Calculated properties

RbMgCrCl₆ [P312]
functional: HSE
largest local spin magnetic moment μ_spin: 2.962 μ_B

Bi₃RuMn₂O₉ [C2/m]
functional: GGA-PBEsol
formation energy: -1.24 eV atom⁻¹

C14N2H6SeS [P1], at 4.5 GPa
functional: r2SCAN+D3(BJ)
remark: without LO-TO splitting
highest Γ-point phonon frequency: 3280 cm⁻¹

CsAgBr₂I [I4/mmm]
functional: MACE-MPA-0 (machine-learned potential)
remark: without LO-TO splitting
highest Γ-point phonon frequency: 182 cm⁻¹

Al₈PAs₅Sb₂ [R3m]
functional: WC
remark: doubtful: it includes the strain energy of another functional's geometry
formation energy: -0.37 eV atom⁻¹

VIrRhCo [Pmmm], at 8 GPa
functional: r2SCAN+rVV10
V/N: 12.2 Å^3/atom

AuInGeS4 [I-4]
functional: WC
V/N: 23.4 Å^3/atom

MnAu₂Ag₆ [P1̄], +1% axial strain in the [100] direction
functional: r²SCAN
net magnetization: 0.49 Bohr magnetons per atom